Compound	Space group	Method	Calculated band gap [eV]
ordered RbMg0.5Cd0.5F3	Fm-3m	HSE06 hybrid DFT	7.29